Computed values

Calculations on Ge2 Mn1 Te4 in R-3m (T = 300 K) with r2SCAN+rVV10 yield a median heat-carrier speed in the least thermally conductive direction of 0.72 km/s and a median lifetime of phonons carrying heat along the worst-conducting direction of 20 ps. Calculations on TaS4 (tantalum sulfide) in C2/c (T = 300 K) with r2SCAN+rVV10 yield a median heat-carrier speed in the least thermally conductive direction of 1.0 km/s and a median lifetime of phonons carrying heat along the worst-conducting direction of 23 ps. Calculations on P2 S7 in P-1 (T = 300 K) with r2SCAN+rVV10 yield a median group velocity of heat-carrying phonons along the direction of highest thermal conductivity of 1.3 km/s and a median lifetime of the phonons responsible for heat conduction along the easiest heat-flow direction of 5.2 ps. With DFT-r2SCAN, we obtain for NaMnP (sodium manganese phosphide) in P4/nmm (T = 600 K) a median heat-carrier speed in the least thermally conductive direction of 1.9 km/s and a median lifetime of phonons carrying heat along the worst-conducting direction of 6.0 ps.